At the r2SCAN + one-dimensional multiphonon theory with HSE06 coupling level, Sc on Si's site next to Sc on Si's site in 4H-SiC (P63mc) (on the quasi-cubic site of Si and the quasi-cubic site of Si, net spin 0 μB at charge 0 and 1 μB at charge -1, in a metastable form at charge -1) (remark: the spin is unsure; may be a broken-symmetry spin state; the carrier moves to other atoms on the way, and a lower barrier may exist; near or past the s-wave limit, so it only shows fast capture; such values missed their lab check badly, and real capture can be far faster) shows a direct non-radiative multiphonon capture cross-section for holes at room temperature, defect initially in charge state -1 of 3.5e-13 cm².

According to HSE06 + one-dimensional multiphonon theory, F on O's site next to a vacancy of O in alpha-quartz SiO2 (P3221) (net spin 1 μB at charge 0 and 0 μB at charge -1, in a metastable form at charge 0) (remark: it has rearranged away from the named sites; one vibration describes it poorly; near or past the s-wave limit, so it only shows fast capture; such values missed their lab check badly, and real capture can be far faster) has a direct MPE electron capture cross section at room temperature (initial charge 0) of 2.5e-13 cm², a direct MPE electron capture cross section at 150 K (initial charge 0) of 3.5e-13 cm², a direct MPE electron capture cross section at 450 K (initial charge 0) of 2e-13 cm², a direct multiphonon electron capture coefficient at room temperature for the defect in charge state 0 of 4.2e-06 cm³/s and an apparent activation energy for thermally activated electron capture, from σ_n(T) near 300 K, capture at charge 0 of -0.01 eV.

According to DD-r2SCAN + one-dimensional multiphonon theory with HSE06 coupling, F on O's site next to Lu on Hf's site in monoclinic HfO2 (P21/c) (on the O site with 3 Hf neighbours at a mean 2.08 Å, net spin 1 μB at charge +1 and 0 μB at charge 0) (remark: the host also self-traps holes; from an extrapolated curve; near or past the s-wave limit, so it only shows fast capture; such values missed their lab check badly, and real capture can be far faster) has a direct non-radiative multiphonon capture cross-section for holes at room temperature, defect initially in charge state 0 of 1.6e-14 cm².

According to HSE06 + one-dimensional multiphonon theory, Al on Si's site next to C on Si's site in beta-Si3N4 (P63/m) (net spin 1 μB at charge -2 and 0 μB at charge -3) (remark: the pair isn't bound at some charges; the repulsion is overstated; such values missed their lab check badly, and real capture can be far faster) has a direct MPE electron capture cross section at room temperature (initial charge -2) of 1.2e-20 cm², a direct MPE electron capture cross section at 150 K (initial charge -2) of 1.6e-22 cm², a direct MPE electron capture cross section at 450 K (initial charge -2) of 1.1e-19 cm², a direct multiphonon electron capture coefficient at room temperature for the defect in charge state -2 of 1.7e-13 cm³/s and an apparent activation energy for thermally activated electron capture, from σ_n(T) near 300 K, capture at charge -2 of 0.15 eV.

At the DD-r2SCAN + one-dimensional multiphonon theory with HSE06 coupling level, B on Al's site next to a vacancy of N in wurtzite AlN (P63mc) (net spin 1 μB at charge -2 and 0 μB at charge -3, in a metastable form at charge -2) (remark: it has rearranged away from the named sites; one charge is never the lowest (negative U); the same atoms are lower as another defect; such values missed their lab check badly, and real capture can be far faster) shows a direct MPE electron capture cross section at room temperature (initial charge -2) of 2.4e-19 cm².

According to DD-r2SCAN + one-dimensional multiphonon theory with HSE06 coupling, a complex of antisite gallium on the zinc sublattice and antisite zinc on the gallium sublattice (Ga_Zn–Zn_Ga) in indium gallium zinc oxide (P2/m) (cation-ordered cell, M = 1 μB at charge +1, M = 0 μB at charge 0, metastable structure in charge state 0) (remark: the carrier changes its orbital on the way; other routes probably dominate; such values missed their lab check badly, and real capture can be far faster) has a direct MPE electron capture cross section at room temperature (initial charge +1) of 1.9e-24 cm².

According to DD-r2SCAN + one-dimensional multiphonon theory with HSE06 coupling, a vacancy of O next to a vacancy of O in HfZrO4 (Pc) (on the O site with 2 Hf + 1 Zr neighbours at a mean 2.11 Å and the O site with 2 Hf + 2 Zr neighbours at a mean 2.19 Å, net spin 0 μB at charge +2 and 1 μB at charge +1) (remark: a lower electronic state was found; from an extrapolated curve; such values missed their lab check badly, and real capture can be far faster) has a direct MPE electron capture cross section at room temperature (initial charge +2) of 1.2e-15 cm².

According to r2SCAN + one-dimensional multiphonon theory with HSE06 coupling, a complex of a substitutional boron impurity at the gallium site and a nitrogen vacancy (B_Ga–V_N) in gallium(III) nitride (overall spin moment 1 μB when the defect charge is +2, 0 μB when it is +1, metastable arrangement when it is +1) (remark: one charge is never the lowest (negative U); other routes probably dominate; such values missed their lab check badly, and real capture can be far faster) has a direct MPE electron capture cross section at room temperature (initial charge +2) of 1.3e-17 cm².

At the r2SCAN + one-dimensional multiphonon theory with HSE06 coupling level, a complex of antisite gallium on the arsenic sublattice and an arsenic vacancy (Ga_As–V_As) in gallium(III) arsenide (overall spin moment 1 μB when the defect charge is -2, 0 μB when it is -3, metastable arrangement when it is -2) (remark: one charge is never the lowest (negative U); the same atoms are lower as another defect; such values missed their lab check badly, and real capture can be far faster) shows a direct MPE electron capture cross section at room temperature (initial charge -2) of 6.6e-19 cm².

At the r2SCAN + one-dimensional multiphonon theory with HSE06 coupling level, the carbon interstitial (C_i) in m-zirconium oxide (overall spin moment 1 μB when the defect charge is +3, 0 μB when it is +2, metastable arrangement when it is +2) (remark: one charge is never the lowest (negative U); the host also self-traps holes; from an extrapolated curve; the repulsion is overstated; such values missed their lab check badly, and real capture can be far faster) shows a direct non-radiative multiphonon capture cross-section for holes at room temperature, defect initially in charge state +2 of 4.7e-19 cm².